First-principles data

HfTiW2Mo2 in Imm2 / PET-MAD-S 1.6 (machine-learned potential) / bulk modulus B0: 176 GPa
InGaS2 in R3m / PBE+D3(BJ) / bulk modulus B0: 31 GPa
ZrV3N4 in Pm-3m / PBEsol / bulk modulus B0: 308 GPa
CdHg3Te4 in P-43m / SevenNet-l3i5 (machine-learned potential) / bulk modulus B0: 34 GPa